Relaxed structures from a DFT study of Ta on Ir's site at the 1/2⟨110⟩ 60° dislocation in Ir (Fm-3m)

They can include metastable forms and reference structures, such as a clean host or a free molecule. Learned potentials proposed many of the starting structures, and made any amorphous part.

The defect in the dipole's cell (Ir629Ta), relaxed in PBEsol with the first 417 atoms held:
630
Lattice="41.2196 0 -0.6772 1.2199 26.5685 0.7014 0 0 8.1259" pbc="T T T"
Ir 34.02 0.874 -0.262
Ir 29.19 1.041 -0.292
Ir 24.336 1.26 -0.314
Ir 38.848 0.854 -0.192
Ir 35.643 3.057 -0.193
Ir 30.854 3.17 -0.224
Ir 26.027 3.374 -0.24
Ir 32.51 5.323 -0.163
Ir 27.737 5.492 -0.171
Ir 22.82 5.698 -0.175
Ir 40.429 3.069 -0.131
Ir 37.247 5.254 -0.142
Ir 24.94 7.872 -0.109
Ir 20.484 8.04 -0.073
Ir 26.536 10.019 -0.053
Ir 16.011 7.983 0.024
Ir 21.998 10.23 -0.01
Ir 23.564 12.403 0.025
Ir 17.475 10.246 0.074
Ir 19.005 12.484 0.07
Ir 15.953 14.682 0.139
Ir 20.551 14.695 0.09
Ir 22.118 16.889 0.12
Ir 12.946 10.178 0.213
Ir 14.444 12.432 0.158
Ir 11.351 14.57 0.23
Ir 23.715 19.074 0.159
Ir 25.382 21.24 0.206
Ir 11.497 7.925 0.259
Ir 9.859 12.287 0.304
Ir 27.056 23.379 0.269
Ir 28.732 25.497 0.338
Ir 23.893 25.694 0.313
Ir 8.376 9.992 0.387
Ir 5.27 12.09 0.448
Ir 6.76 14.384 0.36
Ir 2.274 7.549 0.544
Ir 6.922 7.704 0.468
Ir 3.773 9.811 0.503
Ir 2.463 0.949 0.604
Ir 3.997 3.19 0.607
Ir 0.762 5.301 0.563
Ir 5.506 5.436 0.586
Ir 7.292 1.122 0.678
Ir 8.803 3.365 0.669
Ir 10.305 5.602 0.677
Ir 12.145 1.304 0.775
Ir 17.028 1.386 0.948
Ir 13.699 3.519 0.879
Ir 21.9 1.357 1.022
Ir 18.641 3.585 1.041
Ir 36.431 0.846 1.119
Ir 31.609 0.943 1.074
Ir 26.766 1.15 1.052
Ir 33.252 3.097 1.143
Ir 28.447 3.265 1.122
Ir 23.597 3.489 1.104
Ir 15.245 5.711 1.092
Ir 38.034 3.048 1.187
Ir 34.88 5.274 1.2
Ir 39.614 5.263 1.228
Ir 30.131 5.398 1.186
Ir 25.317 5.599 1.183
Ir 20.22 5.746 1.175
Ir 27.206 7.746 1.238
Ir 18.258 8.008 1.315
Ir 22.705 7.995 1.259
Ir 24.265 10.141 1.319
Ir 2.131 25.277 1.271
Ir 19.733 10.259 1.379
Ir 21.284 12.469 1.398
Ir 22.851 14.649 1.43
Ir 5.482 23.209 1.39
Ir 6.988 25.452 1.382
Ir 13.752 7.978 1.495
Ir 15.216 10.219 1.49
Ir 16.726 12.467 1.462
Ir 13.652 14.636 1.533
Ir 18.251 14.704 1.465
Ir 24.428 16.827 1.468
Ir 15.171 16.891 1.512
Ir 19.802 16.921 1.481
Ir 12.038 19.034 1.535
Ir 16.707 19.131 1.51
Ir 21.382 19.122 1.511
Ir 8.789 21.141 1.481
Ir 13.537 21.285 1.504
Ir 18.272 21.353 1.531
Ir 10.291 23.387 1.456
Ir 15.081 23.522 1.514
Ir 11.82 25.629 1.454
Ir 12.154 12.372 1.579
Ir 9.054 14.484 1.645
Ir 10.546 16.768 1.584
Ir 7.398 18.868 1.626
Ir 23.007 21.306 1.554
Ir 24.653 23.467 1.613
Ir 19.867 23.557 1.579
Ir 16.652 25.742 1.564
Ir 21.483 25.749 1.647
Ir 9.222 7.81 1.74
Ir 10.664 10.097 1.656
Ir 7.565 12.187 1.735
Ir 5.95 16.577 1.71
Ir 26.309 25.604 1.682
Ir 6.079 9.893 1.807
Ir 0.049 0.886 1.904
Ir 1.602 3.119 1.934
Ir 3.131 5.362 1.928
Ir 4.603 7.618 1.871
Ir 4.875 1.031 1.997
Ir 6.399 3.274 1.99
Ir 7.892 5.521 1.958
Ir 9.719 1.218 2.072
Ir 11.224 3.461 2.081
Ir 14.583 1.353 2.225
Ir 19.468 1.397 2.347
Ir 16.165 3.555 2.34
Ir 12.782 5.647 2.277
Ir 34.02 0.874 2.447
Ir 29.19 1.041 2.416
Ir 24.336 1.26 2.395
Ir 21.138 3.581 2.435
Ir 38.848 0.854 2.517
Ir 35.643 3.057 2.515
Ir 30.854 3.17 2.485
Ir 26.027 3.374 2.469
Ir 32.51 5.323 2.546
Ir 27.737 5.492 2.538
Ir 17.706 5.741 2.507
Ir 22.82 5.698 2.534
Ir 40.429 3.069 2.577
Ir 37.247 5.254 2.567
Ir 24.94 7.872 2.6
Ir 20.484 8.04 2.636
Ir 16.011 7.983 2.732
Ir 26.536 10.019 2.656
Ir 21.998 10.23 2.698
Ir 23.564 12.403 2.733
Ir 4.559 25.355 2.693
Ir 17.475 10.246 2.783
Ir 19.005 12.484 2.778
Ir 15.953 14.682 2.848
Ir 20.551 14.695 2.799
Ir 17.486 16.921 2.847
Ir 22.118 16.889 2.828
Ir 6.395 21.055 2.807
Ir 11.166 21.22 2.848
Ir 7.888 23.301 2.78
Ir 12.688 23.464 2.837
Ir 9.407 25.544 2.772
Ir 12.946 10.178 2.922
Ir 14.444 12.432 2.867
Ir 11.351 14.57 2.938
Ir 12.857 16.839 2.896
Ir 9.711 18.96 2.923
Ir 14.371 19.093 2.871
Ir 19.045 19.142 2.863
Ir 23.715 19.074 2.867
Ir 25.382 21.24 2.915
Ir 15.905 21.333 2.87
Ir 20.639 21.343 2.898
Ir 17.475 23.554 2.904
Ir 14.233 25.7 2.857
Ir 11.497 7.925 2.968
Ir 9.859 12.287 3.013
Ir 8.244 16.68 2.993
Ir 27.056 23.379 2.977
Ir 22.258 23.529 2.953
Ir 28.732 25.497 3.046
Ir 23.893 25.694 3.022
Ir 19.07 25.762 2.969
Ir 8.376 9.992 3.096
Ir 6.76 14.384 3.069
Ir 6.922 7.704 3.177
Ir 3.773 9.811 3.212
Ir 5.27 12.09 3.156
Ir 2.463 0.949 3.312
Ir 3.997 3.19 3.316
Ir 0.762 5.301 3.272
Ir 5.506 5.436 3.295
Ir 2.274 7.549 3.253
Ir 7.292 1.122 3.386
Ir 8.803 3.365 3.377
Ir 10.305 5.602 3.386
Ir 12.145 1.304 3.484
Ir 13.699 3.519 3.587
Ir 17.028 1.386 3.657
Ir 21.9 1.357 3.731
Ir 18.641 3.585 3.749
Ir 36.431 0.846 3.828
Ir 31.609 0.943 3.783
Ir 26.766 1.15 3.761
Ir 28.447 3.265 3.831
Ir 23.597 3.489 3.813
Ir 15.245 5.711 3.801
Ir 38.034 3.048 3.895
Ir 33.252 3.097 3.852
Ir 34.88 5.274 3.908
Ir 39.614 5.263 3.937
Ir 30.131 5.398 3.894
Ir 25.317 5.599 3.892
Ir 20.22 5.746 3.883
Ir 27.206 7.746 3.947
Ir 18.258 8.008 4.023
Ir 22.705 7.995 3.968
Ir 24.265 10.141 4.028
Ir 2.131 25.277 3.98
Ir 19.733 10.259 4.088
Ir 21.284 12.469 4.106
Ir 22.851 14.649 4.139
Ir 5.482 23.209 4.098
Ir 6.988 25.452 4.091
Ir 13.752 7.978 4.203
Ir 15.216 10.219 4.199
Ir 16.726 12.467 4.17
Ir 13.652 14.636 4.241
Ir 18.251 14.704 4.174
Ir 24.428 16.827 4.177
Ir 15.171 16.891 4.221
Ir 19.802 16.921 4.19
Ir 12.038 19.034 4.244
Ir 16.707 19.132 4.218
Ir 21.382 19.122 4.219
Ir 8.789 21.141 4.19
Ir 13.537 21.285 4.213
Ir 18.272 21.353 4.239
Ir 10.291 23.387 4.164
Ir 15.081 23.522 4.222
Ir 11.82 25.629 4.163
Ir 12.154 12.372 4.288
Ir 10.546 16.768 4.292
Ir 7.398 18.868 4.335
Ir 23.007 21.306 4.263
Ir 24.653 23.467 4.322
Ir 19.867 23.557 4.287
Ir 16.652 25.742 4.273
Ir 9.222 7.81 4.449
Ir 10.664 10.097 4.365
Ir 7.565 12.187 4.444
Ir 9.054 14.484 4.353
Ir 5.95 16.577 4.419
Ir 26.309 25.604 4.39
Ir 21.483 25.749 4.355
Ir 6.079 9.893 4.516
Ir 0.049 0.886 4.613
Ir 1.602 3.119 4.642
Ir 3.131 5.362 4.637
Ir 4.603 7.618 4.579
Ir 4.875 1.031 4.705
Ir 6.399 3.274 4.699
Ir 7.892 5.521 4.667
Ir 9.719 1.218 4.78
Ir 11.224 3.461 4.79
Ir 14.583 1.353 4.933
Ir 16.165 3.555 5.048
Ir 12.782 5.647 4.985
Ir 29.19 1.041 5.125
Ir 24.336 1.26 5.103
Ir 19.468 1.397 5.056
Ir 21.138 3.581 5.144
Ir 34.02 0.874 5.156
Ir 38.848 0.854 5.226
Ir 35.643 3.057 5.224
Ir 30.854 3.17 5.194
Ir 26.027 3.374 5.178
Ir 27.737 5.492 5.246
Ir 17.706 5.741 5.216
Ir 22.82 5.698 5.243
Ir 40.429 3.069 5.286
Ir 32.51 5.323 5.254
Ir 37.247 5.254 5.275
Ir 24.94 7.872 5.308
Ir 20.484 8.04 5.344
Ir 16.011 7.983 5.441
Ir 26.536 10.019 5.365
Ir 21.998 10.23 5.407
Ir 23.564 12.403 5.442
Ir 4.559 25.355 5.402
Ir 17.475 10.246 5.492
Ir 19.005 12.484 5.487
Ir 20.551 14.695 5.508
Ir 22.118 16.889 5.537
Ir 6.395 21.055 5.516
Ir 7.888 23.301 5.489
Ir 12.688 23.464 5.546
Ir 9.407 25.544 5.481
Ir 12.946 10.178 5.63
Ir 14.444 12.432 5.576
Ir 11.351 14.57 5.647
Ir 15.953 14.682 5.556
Ir 12.857 16.839 5.605
Ir 17.486 16.921 5.556
Ir 9.711 18.96 5.631
Ir 14.371 19.093 5.58
Ir 19.045 19.142 5.572
Ir 23.715 19.074 5.576
Ir 11.166 21.22 5.557
Ir 25.382 21.24 5.623
Ir 15.905 21.333 5.579
Ir 20.639 21.343 5.607
Ir 17.475 23.554 5.613
Ir 14.233 25.7 5.565
Ir 11.497 7.925 5.676
Ir 9.859 12.287 5.722
Ir 8.244 16.68 5.702
Ir 27.056 23.379 5.686
Ir 22.258 23.529 5.662
Ir 23.893 25.694 5.73
Ir 19.07 25.762 5.678
Ir 8.376 9.992 5.804
Ir 6.76 14.384 5.778
Ir 28.732 25.497 5.755
Ir 6.922 7.704 5.885
Ir 3.773 9.811 5.921
Ir 5.27 12.09 5.865
Ir 2.463 0.949 6.021
Ir 3.997 3.19 6.024
Ir 0.762 5.301 5.981
Ir 5.506 5.436 6.003
Ir 2.274 7.549 5.961
Ir 7.292 1.122 6.095
Ir 8.803 3.365 6.086
Ir 10.305 5.602 6.094
Ir 12.145 1.304 6.192
Ir 13.699 3.519 6.296
Ir 17.028 1.386 6.366
Ir 21.9 1.357 6.439
Ir 36.431 0.846 6.537
Ir 31.609 0.943 6.492
Ir 26.766 1.15 6.47
Ir 28.447 3.265 6.539
Ir 23.597 3.489 6.521
Ir 18.641 3.585 6.458
Ir 15.245 5.711 6.509
Ir 38.034 3.048 6.604
Ir 33.252 3.097 6.561
Ir 34.88 5.274 6.617
Ir 39.614 5.263 6.645
Ir 30.131 5.398 6.603
Ir 25.317 5.599 6.6
Ir 20.22 5.746 6.592
Ir 27.206 7.746 6.655
Ir 18.258 8.008 6.732
Ir 22.705 7.995 6.677
Ir 24.265 10.141 6.737
Ir 2.131 25.277 6.689
Ir 19.733 10.259 6.796
Ir 21.284 12.469 6.815
Ir 22.851 14.649 6.848
Ir 5.482 23.209 6.807
Ir 6.988 25.452 6.799
Ir 13.752 7.978 6.912
Ir 15.216 10.219 6.908
Ir 16.726 12.467 6.879
Ir 18.251 14.704 6.882
Ir 24.428 16.827 6.886
Ir 15.171 16.891 6.929
Ir 19.802 16.921 6.899
Ir 16.707 19.132 6.927
Ir 21.382 19.122 6.928
Ir 8.789 21.141 6.899
Ir 13.537 21.285 6.922
Ir 18.272 21.353 6.948
Ir 10.291 23.387 6.873
Ir 15.081 23.522 6.931
Ir 11.82 25.629 6.871
Ir 12.154 12.372 6.997
Ir 13.652 14.636 6.95
Ir 10.546 16.768 7.001
Ir 7.398 18.868 7.043
Ir 12.038 19.034 6.952
Ir 23.007 21.306 6.971
Ir 24.653 23.467 7.03
Ir 19.867 23.557 6.996
Ir 16.652 25.742 6.982
Ir 10.664 10.097 7.074
Ir 9.054 14.484 7.062
Ir 5.95 16.577 7.128
Ir 26.309 25.604 7.099
Ir 21.483 25.749 7.064
Ir 9.222 7.81 7.158
Ir 6.079 9.893 7.224
Ir 7.565 12.187 7.153
Ir 0.049 0.886 7.322
Ir 3.131 5.362 7.346
Ir 4.603 7.618 7.288
Ir 4.875 1.031 7.414
Ir 1.602 3.119 7.351
Ir 6.399 3.274 7.407
Ir 7.892 5.521 7.376
Ir 9.719 1.218 7.489
Ir 11.224 3.461 7.498
Ir 14.583 1.353 7.642
Ir 12.782 5.647 7.694
Ir 19.468 1.397 7.765
Ir 16.165 3.555 7.757
Ir 21.138 3.581 7.852
Ir 17.706 5.741 7.925
Ir 4.559 25.355 8.11
Ir 6.395 21.055 8.225
Ir 7.888 23.301 8.198
Ir 9.407 25.544 8.19
Ir 12.857 16.839 8.313
Ir 17.486 16.921 8.265
Ir 9.711 18.96 8.34
Ir 14.371 19.093 8.289
Ir 19.045 19.142 8.28
Ir 11.166 21.22 8.266
Ir 15.905 21.333 8.287
Ir 20.639 21.343 8.316
Ir 12.688 23.464 8.254
Ir 17.475 23.554 8.321
Ir 14.233 25.7 8.274
Ir 8.244 16.68 8.411
Ir 22.258 23.529 8.371
Ir 19.07 25.762 8.387
Ir 34.148 7.5 -0.119
Ir 38.822 7.467 -0.116
Ir 29.503 7.642 -0.119
Ir 35.734 9.698 -0.085
Ir 40.366 9.703 -0.111
Ir 31.114 9.809 -0.073
Ir 37.291 11.906 -0.065
Ir 38.822 14.138 -0.054
Ir 40.344 16.381 -0.076
Ir 41.805 18.629 -0.054
Ir 32.682 11.963 -0.034
Ir 28.116 12.179 -0.007
Ir 34.261 14.156 0.002
Ir 29.705 14.346 0.036
Ta 35.821 16.386 0.031
Ir 25.144 14.57 0.064
Ir 31.277 16.504 0.082
Ir 26.723 16.739 0.107
Ir 32.844 18.645 0.141
Ir 37.33 18.6 0.096
Ir 28.333 18.902 0.157
Ir 35.237 20.88 0.219
Ir 30.182 21.046 0.21
Ir 40.24 20.884 0.267
Ir 36.838 23.023 0.341
Ir 31.901 23.154 0.286
Ir 3.665 16.477 0.446
Ir 38.467 25.217 0.427
Ir 33.596 25.281 0.364
Ir 2.171 14.211 0.516
Ir 41.782 23.074 0.462
Ir 0.67 11.953 0.553
Ir 36.483 7.469 1.238
Ir 41.159 7.497 1.235
Ir 31.818 7.556 1.234
Ir 33.421 9.733 1.277
Ir 38.051 9.68 1.256
Ir 28.817 9.902 1.289
Ir 34.992 11.928 1.307
Ir 39.587 11.918 1.265
Ir 30.397 12.07 1.335
Ir 36.543 14.133 1.329
Ir 41.101 14.164 1.257
Ir 38.09 16.359 1.339
Ir 3.974 20.986 1.343
Ir 25.84 12.298 1.363
Ir 31.98 14.235 1.375
Ir 27.427 14.463 1.405
Ir 33.545 16.402 1.41
Ir 29.004 16.628 1.449
Ir 39.555 18.618 1.404
Ir 35.059 18.586 1.474
Ir 30.606 18.778 1.507
Ir 26.033 19 1.513
Ir 32.657 20.934 1.567
Ir 37.778 20.864 1.586
Ir 27.772 21.152 1.564
Ir 29.474 23.273 1.631
Ir 39.322 23.043 1.738
Ir 34.346 23.052 1.657
Ir 36.028 25.223 1.743
Ir 31.162 25.384 1.703
Ir 4.466 14.287 1.794
Ir 40.911 25.243 1.844
Ir 1.461 9.747 1.895
Ir 2.971 12.011 1.86
Ir 1.389 16.412 1.884
Ir 2.84 18.655 1.852
Ir 1.481 20.938 2.418
Ir 34.148 7.498 2.59
Ir 38.821 7.47 2.595
Ir 29.502 7.64 2.589
Ir 35.733 9.691 2.623
Ir 40.367 9.702 2.597
Ir 31.113 9.808 2.636
Ir 40.359 16.38 2.643
Ir 37.296 11.885 2.652
Ir 32.693 11.983 2.674
Ir 28.115 12.179 2.702
Ir 38.819 14.136 2.661
Ir 34.264 14.162 2.712
Ir 29.704 14.344 2.743
Ir 35.82 16.356 2.717
Ir 41.81 18.633 2.657
Ir 3.047 23.115 2.666
Ir 25.143 14.57 2.772
Ir 31.261 16.509 2.803
Ir 26.724 16.739 2.818
Ir 37.294 18.591 2.798
Ir 32.843 18.642 2.855
Ir 28.33 18.902 2.866
Ir 35.263 20.899 2.939
Ir 30.182 21.047 2.918
Ir 40.239 20.881 2.978
Ir 31.901 23.154 2.995
Ir 5.107 18.754 3.079
Ir 36.851 23.038 3.051
Ir 38.469 25.22 3.135
Ir 33.596 25.281 3.073
Ir 2.173 14.21 3.224
Ir 3.664 16.477 3.156
Ir 41.779 23.073 3.17
Ir 0.671 11.952 3.26
Ir 36.484 7.466 3.946
Ir 41.16 7.496 3.943
Ir 31.819 7.557 3.943
Ir 33.421 9.736 3.984
Ir 38.051 9.683 3.967
Ir 28.818 9.903 3.998
Ir 34.994 11.929 4.017
Ir 39.594 11.915 3.973
Ir 30.399 12.071 4.042
Ir 36.542 14.133 4.047
Ir 41.105 14.155 3.963
Ir 25.839 12.299 4.071
Ir 31.983 14.241 4.084
Ir 27.426 14.463 4.114
Ir 33.553 16.404 4.118
Ir 38.076 16.361 4.051
Ir 39.543 18.614 4.108
Ir 3.973 20.985 4.052
Ir 29.007 16.628 4.16
Ir 35.07 18.583 4.181
Ir 30.602 18.784 4.215
Ir 26.032 19.002 4.222
Ir 32.669 20.94 4.275
Ir 37.772 20.866 4.291
Ir 27.771 21.153 4.273
Ir 29.473 23.272 4.34
Ir 39.321 23.046 4.447
Ir 34.354 23.054 4.366
Ir 31.16 25.385 4.412
Ir 4.466 14.286 4.503
Ir 36.028 25.225 4.453
Ir 1.462 9.747 4.604
Ir 2.972 12.01 4.569
Ir 1.387 16.41 4.595
Ir 2.844 18.653 4.56
Ir 40.91 25.243 4.553
Ir 1.479 20.938 5.126
Ir 34.148 7.498 5.298
Ir 38.821 7.47 5.3
Ir 29.502 7.639 5.297
Ir 35.733 9.691 5.332
Ir 40.367 9.702 5.307
Ir 31.114 9.808 5.344
Ir 37.298 11.883 5.341
Ir 40.359 16.378 5.327
Ir 32.693 11.984 5.386
Ir 28.115 12.179 5.41
Ir 38.821 14.137 5.361
Ir 34.263 14.164 5.421
Ir 41.805 18.634 5.364
Ir 3.047 23.115 5.374
Ir 29.703 14.343 5.453
Ir 25.143 14.57 5.482
Ir 35.815 16.364 5.466
Ir 31.262 16.507 5.489
Ir 26.724 16.738 5.523
Ir 32.845 18.638 5.547
Ir 37.292 18.597 5.517
Ir 28.331 18.902 5.575
Ir 35.262 20.9 5.628
Ir 30.184 21.047 5.627
Ir 40.239 20.886 5.686
Ir 31.902 23.154 5.702
Ir 5.107 18.754 5.789
Ir 36.847 23.041 5.757
Ir 38.467 25.219 5.845
Ir 33.596 25.281 5.781
Ir 2.173 14.21 5.934
Ir 3.664 16.476 5.861
Ir 41.781 23.074 5.88
Ir 0.671 11.952 5.972
Ir 36.483 7.469 6.656
Ir 41.158 7.497 6.652
Ir 31.818 7.556 6.651
Ir 33.421 9.735 6.691
Ir 38.051 9.68 6.678
Ir 28.817 9.902 6.706
Ir 34.993 11.93 6.726
Ir 39.587 11.918 6.683
Ir 30.397 12.07 6.75
Ir 41.1 14.164 6.672
Ir 25.84 12.298 6.78
Ir 36.544 14.13 6.752
Ir 31.98 14.235 6.794
Ir 27.427 14.463 6.823
Ir 33.542 16.402 6.834
Ir 38.082 16.366 6.758
Ir 39.552 18.621 6.811
Ir 3.973 20.985 6.761
Ir 29.004 16.629 6.871
Ir 35.057 18.595 6.903
Ir 30.608 18.778 6.921
Ir 26.032 19 6.931
Ir 32.658 20.934 6.981
Ir 37.771 20.872 6.992
Ir 27.773 21.152 6.981
Ir 29.474 23.273 7.048
Ir 34.347 23.053 7.076
Ir 31.162 25.384 7.12
Ir 4.465 14.287 7.212
Ir 39.321 23.045 7.157
Ir 36.028 25.222 7.163
Ir 1.461 9.747 7.312
Ir 2.972 12.011 7.278
Ir 1.389 16.412 7.305
Ir 2.84 18.654 7.268
Ir 40.911 25.243 7.261
Ir 1.48 20.936 7.836
Ir 3.047 23.114 8.083
Ir 5.106 18.754 8.497
